Simulation summary

Q: What does DFT-LDA give for a fluorine-for-oxygen substitution (4-fold site) in yttrium zirconate (C2/m) (site fraction 1/21)?
A: The total spin moment m_s of the cell is 0.988 μB and the largest local magnetic moment (spin contribution) is 0.505 μB.